[harmonic transition-state theory on optB88-vdW//rev-vdW-DF2] decomposition of TiI2* into TiI* and I* over Si/Ti-terminated TiSi2(131) in the C54 phase (lattice constants ordered a < b < c) (remark: the same calculation in rev-vdW-DF2 missed its lab check on barriers): log10 of the forward rate constant in s⁻¹ (200 °C) = 4.3, log10 of the forward rate constant in s⁻¹ (300 °C) = 5.8, log10 of the forward rate constant in s⁻¹ (400 °C) = 6.8, log10 of the backward rate constant in s⁻¹ (300 °C, per site at unit coverages) = 11.2
[r2SCAN+rVV10] short-circuited TiN(111)/wz-Al0.67Sc0.33N(0001)/TiN(111) heterostructure with each electrode terminated by its Ti plane, 8 cation planes thick, ordered alloy with zigzag chains of the rarer cation, rock-salt TiN strained to fit the film, abrupt single-domain model, with 1 N added for each outermost cation at its top interface, polarized away from the top interface (remark: not checked against measurements; the electrode is strained by up to 5.6%; an electrode reconstructed): out-of-plane zero-field polarization of the structure in the film's middle (counted from the layered hexagonal structure) = 104.1 μC/cm², electric displacement field in the film's middle = 102.9 μC/cm², out-of-plane strain in the film's middle (relative to the bulk at the same in-plane lattice) = -0.2 %
[r2SCAN+rVV10] SiMe3F adsorbed on Si(100)-(2×1), with one Cl on each dimer atom, coverage 0.85 per nm², intact: net Bader charge on the adsorbate = 0.00 e, vacuum level shift on adsorption = -0.12 eV
[PBEsol (partly with r2SCAN force constants) + T-matrix and Boltzmann transport] cubic diamond (carbon), palladium substitutional, charge +1, 1 unpaired electron, no free-carrier scattering (remark: the same calculation in r2SCAN missed its lab check on dopants that give free carriers; leaves out scattering by the defect's spin or reorientation; rough, as its spin state depends on the k-points): threshold defect concentration (lowering the lattice thermal conductivity at 300 K by 10%) = 7.9e+17 cm⁻³, threshold defect concentration (lowering the lattice thermal conductivity at 300 K by 50%) = 1.2e+19 cm⁻³
[PBEsol on HSE06 geometries] β-silicon nitride in P63/m, complex of a nitrogen-site vacancy and a boron substitutional on silicon, charge -1, spin 1/2, on the N site with 3 Si at a mean 1.73 Å, about Cs symmetry, nucleus: Si with 3 N at 1.81 to 1.83 Å, with the most spin, mean of 2 alike (remark: this charge is never the stable one; the isotropic part lacks core polarization): isotropic ²⁹Si hyperfine coupling a = -874 MHz, axial ²⁹Si hyperfine coupling b (A∥ = a + 2b) = -24.1 MHz
[r2SCAN+rVV10] T-phase (P4mm) KNbO3 (001) layer between two grounded Ag (001) contacts, 17 cation planes thick, ending in NbO2, fcc Ag strained to fit the film, abrupt single-domain model, polarity named as it started, planes counted from the interface that the polarization points away from (remark: not checked against measurements; the film lost most of its polarization as it relaxed): out-of-plane polar cation-anion offset in cation plane 7 = 0.12 Å, out-of-plane polar cation-anion offset in cation plane 8 = 0.06 Å, out-of-plane polar cation-anion offset in cation plane 9 = 0.05 Å, out-of-plane polar cation-anion offset in cation plane 10 = 0.01 Å, out-of-plane polar cation-anion offset in cation plane 11 = -0.04 Å, out-of-plane polar cation-anion offset in cation plane 12 = -0.05 Å
[r²SCAN] zinc(II) oxide, complex of an interstitial hydrogen atom and a copper substitutional on zinc, charge +1, Cs symmetry, local vibrational mode: the highest of 4, mainly a stretch of O-H: harmonic wavenumber = 3545 cm-1, harmonic wavenumber (D in place of the defect's H) = 2579 cm-1, harmonic wavenumber (¹⁸O in place of ¹⁶O at an O 0.97 Å from the defect's H) = 3534 cm-1
[PBE0-D3(BJ)//ωB97X-D3(BJ)] the gas-phase dissociation CH3CO → CH2=C=O + H, parent molecule: acetyl radical (remark: not checked against measurements): bond dissociation energy at 0 K = 1.78 eV